Calculated properties

Fe on Zr's site in orthorhombic CaZrO3 (Pnma) was studied in r²SCAN with HSE06 band edges, where its number of unpaired spins in charge state +2 equals 4, its number of unpaired spins in charge state +1 equals 3, its number of unpaired spins in charge state 0 equals 4, its number of unpaired spins in charge state -1 equals 5 and its number of unpaired spins in charge state -2 equals 4.